{"compound": "nickel orthotitanate", "space_group": "P4322, #95", "method": "DFT-r2SCAN", "net magnetic moment [μB per atom]": 0.00}